## ZnO in F-43m, (110) surface
learned potential, on a structure that it relaxed and DFT didn't results
energy of adsorption of OH from a machine-learning force field (MLFF) at the MLFF-relaxed geometry: 1.75 eV